First-principles data

We ran r2SCAN meta-GGA on rhombohedral Eu2Pd3Ag14 intermetallic in R-3m and found that its ρ_calc is 9.69 g/cm³, its decomposition energy ΔE_d (compound minus competing phases) is 23 meV/atom, its E_coh is 3.17 eV per atom and its density of states at the Fermi level is 0.37 per eV per atom.
We ran r2SCAN+rVV10 on triclinic rubidium magnesium sulfide (Rb2MgS3) in P-1 (spin-restricted) and found that its ρ_calc is 2.74 g/cm³ and its E_coh is 3.39 eV per atom.
We ran r2SCAN meta-GGA on Ta2Pd3 in Pmmm and found that its formation enthalpy is -0.41 eV per atom.
We ran r2SCAN+U on triclinic nickel oxide (Ni9O10) in P-1 and found that its shear elastic modulus is 98 GPa and its Young's modulus of elasticity is 250 GPa.
When monoclinic scandium gallium aluminum telluride (Sc2GaAlTe6) in P2_1/m is calculated with r2SCAN meta-GGA, the bulk modulus B is 24 GPa.
We ran r2SCAN meta-GGA on triclinic platinum scandium sulfide (PtSc2S4) in P-1 and found that its net magnetic moment μ is 0.00 Bohr magnetons per atom.
We ran G0W0@HSE06 on Ca2Pd3O5 in Cmmm (start: HSE06) and found that its smallest direct quasiparticle gap from G0W0 on top of HSE06 is 1.31 eV and its excess of the smallest direct quasiparticle bandgap over the fundamental one in one-shot GW from HSE06 is 0.00 eV.
When tetragonal Ca2LaCd2Ge2O8(AsO4) in I4_1/acd is calculated with r2SCAN meta-GGA, the average volume per atom is 13.2 Å³ per atom.
When the (11-2) surface of monoclinic thorium zirconium oxide (Th2ZrO6) in C2/c is calculated with r2SCAN meta-GGA, the E_surf is 0.88 J/m².
We ran r2SCAN meta-GGA on the (312) surface of tetragonal HfNi10ZnGa8 intermetallic in I4/m and found that its E_ad of H using r²SCAN is -0.46 eV, its adsorption energy of CH3 calculated with the r²SCAN functional is 0.42 eV and its difference in adsorption energy (H minus CH3) at the r2SCAN level is -0.88 eV.
When the (001) surface of tetragonal Fe3Al intermetallic in P4/mmm (slab: large) is calculated with RPBE, the E_ads(N) from RPBE is -0.78 eV.
When tetragonal rubidium strontium gold telluride (RbSrAuTe) in P4/mmm is calculated with r2SCAN+rVV10, the average volume per atom is 38.2 Å³ per atom.
We ran r2SCAN+rVV10 on monoclinic KPb2BiSe2S2 in C2/m and found that its net magnetic moment μ is 0.00 Bohr magnetons per atom.
When the (10-13) surface of hexagonal magnesium titanium sulfide (MgTiS2) in P6_3/mmc is calculated with r2SCAN meta-GGA (remark: may be polar), the E_surf is 0.99 J/m².
When orthorhombic Sn4B2O11 in Pnc2 is calculated with r2SCAN meta-GGA, the net magnetic moment μ is 0.00 Bohr magnetons per atom.
We ran r2SCAN meta-GGA on HfSiS in P4/nmm and found that its shear elastic modulus is 99 GPa and its Young's modulus of elasticity is 240 GPa.
When monoclinic VP2O7 in C2/c is calculated with HSE06 hybrid DFT, the calculated bandgap energy is 4.29 eV.
When rhombohedral KPbBiTeO6 in R-3 is calculated with r2SCANh, the calculated smallest valence-to-conduction band separation at the same k-point is 4.01 eV, the calculated E_g (with SOC) is 3.88 eV, the ρ_calc is 6.59 g/cm³ and the decomposition energy ΔE_d (compound minus competing phases) is 18 meV/atom.
When hexagonal NiTeO3 in P6_3 is calculated with r2SCAN+U, the ferromagnetic stabilization energy relative to the lowest competing magnetic order is -2 meV per magnetic atom.
When the (110) surface of tetragonal Gd3Si6N11 in P4bm is calculated with r2SCAN meta-GGA, the E_surf is 2.37 J/m².
We ran r2SCAN meta-GGA on cubic cobalt scandium oxide (Co2Sc2O7) in Fd-3m and found that its calculated bandgap energy is 0.47 eV.
In the lab, CoPt (CuAuI type, P4/mmm) shows an ordered moment of 1.6 μB (for Co, ordered). In the lab, CoPt (L1_0, P4/mmm) shows a saturation magnetisation of 1.01 T. We ran r2SCAN meta-GGA on monoclinic CoPt intermetallic in C2/m and found that its maximum magnetic moment on an individual atom is 2.17 μ_B, its magnetization is 1.04 T, its spin polarization ratio at the Fermi energy (absolute value) is 58 % and its ferromagnetic stabilization energy relative to the lowest competing magnetic order is 31 meV per magnetic atom.
We ran GGA-PBEsol on Ta3NbSi2 in Cmmm and found that its average volume per atom is 15.9 Å³ per atom.
We ran HSE06 hybrid DFT on tetragonal BiAsO4 in I4_1/a and found that its net magnetic moment μ is 0.00 Bohr magnetons per atom.